At the r²SCAN level, Cu5Au6Ge [Cmmm] shows a density of states at the Fermi level with spin-orbit coupling of 0.32 per eV per atom.
At the r²SCAN level, intermetallic Sr₂YRh₄Sn₃ [No. 115] shows a density of states at the Fermi level with spin-orbit coupling of 0.48 per eV per atom.
According to r²SCAN, Sr₂Cu₃AuSb₄ (strontium copper gold antimonide) [No. 115] has a density of states at the Fermi level with spin-orbit coupling of 0.32 per eV per atom.
At the r²SCAN level, Ca2IrCuGa [Imm2] shows a density of states at the Fermi level with spin-orbit coupling of 0.42 per eV per atom.
According to r2SCAN+rVV10, Tl3YbSe3 [P21/m] has a density of states at the Fermi level with spin-orbit coupling of 0.49 per eV per atom.
According to r²SCAN, intermetallic V₂PtGa [No. 123] has a density of states at the Fermi level with spin-orbit coupling of 0.73 per eV per atom.
According to r²SCAN, Mg6PtAg5 [Cmmm] has a density of states at the Fermi level with spin-orbit coupling of 0.30 per eV per atom.
At the r²SCAN level, La₂Ir₄ZnSb₃ (lanthanum iridium zinc antimonide) [No. 115] shows a density of states at the Fermi level with spin-orbit coupling of 0.44 per eV per atom.
According to r²SCAN, intermetallic Sc₆Rh₅Ir [No. 65] has a density of states at the Fermi level with spin-orbit coupling of 0.26 per eV per atom and a SOC-corrected cohesive energy of 5.81 eV atom⁻¹.
According to r²SCAN, intermetallic Ni₂IrPt₃ [No. 65] has a density of states at the Fermi level with spin-orbit coupling of 1.15 per eV per atom and a SOC-corrected cohesive energy of 5.19 eV atom⁻¹.
At the r2SCAN+rVV10 level, Ba2Au5Bi3 [Ibam] shows a density of states at the Fermi level with spin-orbit coupling of 0.32 per eV per atom.
According to r2SCAN+U, Li3MnSb4O12 [P1] has a density of states at the Fermi level with spin-orbit coupling of 0.07 per eV per atom.
According to r²SCAN, dicopper tin trisulfide [No. 44] has a density of states at the Fermi level with spin-orbit coupling of 0.014 per eV per atom.
At the r²SCAN level, BaRuAuP (barium ruthenium gold phosphide) [No. 129] shows a density of states at the Fermi level with spin-orbit coupling of 0.36 per eV per atom.
According to r2SCAN+rVV10, Cs₂TlAgCl₆ (cesium thallium silver chloride) [No. 225] has a density of states at the Fermi level with spin-orbit coupling of 0.03 per eV per atom.
According to r2SCAN+rVV10, Y4SnBiSe2 [P2/m] has a density of states at the Fermi level with spin-orbit coupling of 0.27 per eV per atom.
According to r2SCAN+U, Hg₂NiPoO₆ [No. 148] has a density of states at the Fermi level with spin-orbit coupling of 0.02 per eV per atom.
According to r²SCAN, FeAuSb₄ (iron gold antimonide) [No. 10] has a density of states at the Fermi level with spin-orbit coupling of 0.33 per eV per atom.
According to r²SCAN, intermetallic Nb₁₄VSn [No. 123] has a density of states at the Fermi level with spin-orbit coupling of 1.12 per eV per atom.
According to r²SCAN, intermetallic La₂AgSn [No. 11] has a density of states at the Fermi level with spin-orbit coupling of 0.49 per eV per atom.
According to r²SCAN, Tl₃Mn₂CrS₆ (thallium manganese chromium sulfide) [No. 12] has a density of states at the Fermi level with spin-orbit coupling of 0.34 per eV per atom.
According to r2SCAN+rVV10, TiTa2Te4Se2 [P3m1] has a density of states at the Fermi level with spin-orbit coupling of 0.56 per eV per atom.
At the r²SCAN level, intermetallic CuAgAuAl [No. 216] shows a density of states at the Fermi level with spin-orbit coupling of 0.25 per eV per atom.
According to r²SCAN, intermetallic SrIr₂Al₉ [No. 141] has a density of states at the Fermi level with spin-orbit coupling of 0.45 per eV per atom.